DFT results

Within DFT (r2SCAN), the 119Sn Mössbauer spectrum of La3Pt2Sn7 in Cmmm is found to have a ⟨δ⟩ relative to CaSnO3 or SnO2 of 2.05 mm/s.
The 119Sn Mössbauer spectrum of monoclinic CaAu2Sn3 in #12 was studied in DFT (r2SCAN), where its ⟨δ⟩ relative to CaSnO3 or SnO2 equals 2.35 mm/s.
Within DFT (r2SCAN), the 119Sn Mössbauer spectrum of tetragonal Ba2RhAu3Sn4 in #115 is found to have a ⟨δ⟩ relative to CaSnO3 or SnO2 of 2.01 mm/s.
The 119Sn Mössbauer spectrum of Ba2Cu3GaSn4 in P-4m2 was studied in DFT (r2SCAN), where its ⟨δ⟩ relative to CaSnO3 or SnO2 equals 2.01 mm/s.
Within r2SCAN+rVV10, the 119Sn Mössbauer spectrum of monoclinic Na2Sn3Te6 in #12 is found to have a ⟨δ⟩ relative to CaSnO3 or SnO2 of 2.39 mm/s.
The 119Sn Mössbauer spectrum of La2Pd3GaSn4 in P-4m2 was studied in DFT (r2SCAN), where its ⟨δ⟩ relative to CaSnO3 or SnO2 equals 1.77 mm/s.
Within DFT (r2SCAN), the 119Sn Mössbauer spectrum of tetragonal CePt2Sn2 in #129 is found to have a ⟨δ⟩ relative to CaSnO3 or SnO2 of 1.56 mm/s.
The 119Sn Mössbauer spectrum of BaAgSn2 in Cmcm was studied in DFT (r2SCAN), where its ⟨δ⟩ relative to CaSnO3 or SnO2 equals 2.12 mm/s.
The 119Sn Mössbauer spectrum of trigonal ScZr3Sn2C2 in #156 was studied in DFT (r2SCAN), where its ⟨δ⟩ relative to CaSnO3 or SnO2 equals 2.12 mm/s.
Within DFT (r2SCAN), the 119Sn Mössbauer spectrum of tetragonal In12Sn3Sb in #123 is found to have a ⟨δ⟩ relative to CaSnO3 or SnO2 of 2.77 mm/s.
The 119Sn Mössbauer spectrum of BaZnSn4 in Cmcm was studied in DFT (r2SCAN), where its ⟨δ⟩ relative to CaSnO3 or SnO2 equals 2.25 mm/s.
Within DFT (r2SCAN), the 119Sn Mössbauer spectrum of orthorhombic SrIn2Sn6 in #65 is found to have a ⟨δ⟩ relative to CaSnO3 or SnO2 of 2.49 mm/s.